First-principles data

formula	case	method	remark	result
wurtzite aluminum nitride	V_{Al}-V_{N} complex, charge +3, spin 3/2, about Cs symmetry, nucleus: Al with 4 N at 1.87 to 1.90 Å, 1.9 Å from the atom with the most spin, mean of 2 alike	PBEsol on HSE06 geometries	a state with opposed spins is lower; the ground state is unsure	²⁷Al CQ 3.67 MHz; ∫(ρ↑ − ρ↓) dV over the atom's Voronoi cell 0.004 electrons
α-aluminum oxide	Ge_{Al}-V_{Al} complex, charge +1, spin 3/2, about C3 symmetry, nucleus: Al with 6 O at 1.79 to 2.04 Å, 1.94 Å from the atom with the most spin, mean of 3 alike	r2SCAN on HSE06 geometries	a state with opposed spins is lower; the ground state is unsure; the sign means little, as η is near 1	²⁷Al CQ 2.67 MHz